DFT results

- HfSiO4 (I41/amd), Zr on Si's site, in the growth that favours it most, with chemical potentials relative to the elements of -1.96 eV for Zr and -0.01 eV for Si: r2SCAN with HSE06 band edges (remark: not converged with the cell's size; not checked against measurements) formation energy with Fermi level at valence band top (charge 0) 3.12 eV, formation energy with Fermi level at valence band top (charge -1) 9.72 eV, formation energy with Fermi level at valence band top (charge -2) 16.12 eV, formation energy with Fermi level at valence band top (charge -3) 23.07 eV, formation energy with Fermi level in mid gap 3.12 eV
- a-InGaZnO (In:Ga:Zn = 1:4:1), O atom (bonded to 1 In and 2 Ga; 3.07 Å from the defect) at an O vacancy holding one H (charge +1; as H on metal; the missing O was bonded to 2 Ga and 1 Zn; nearest metals Ga at 1.7 Å, Ga at 2.2 Å, Zn at 2.7 Å, Ga at 2.9 Å and Ga at 3.5 Å): LAK on r2SCAN geometries (remark: such values missed their lab check; a learned potential made the glass) quadrupole coupling C_Q of ¹⁷O 4.35 MHz
- zirconium boride (ZrB2) (P6/mmm), F_i center, most favorable position, F surrounded by 3 Zr and 8 B atoms, with respect to F in gaseous F2: r2SCAN (remark: not checked against measurements) solution energy (without zero-point energy) 2.64 eV, solution energy (with zero-point energy) 2.71 eV
- pristine ruthenium (0001) substrate, Co atom (bonded to 3 C and N, and to 2 Ru of the surface) of intact adsorbed Co(CO)3(NO), 0.99 nm⁻² coverage: PBEsol ΔSCF on r2SCAN+rVV10 geometries (remark: its lab check passed, but had no case like this; partly dissociated, with a bond stretched by over 18%; its calibration, in a metal, may not carry over; less sure for a transition metal in a compound) core-level Co 2p3/2 binding energy (from the Fermi level, calibrated to one measured line) 779.22 eV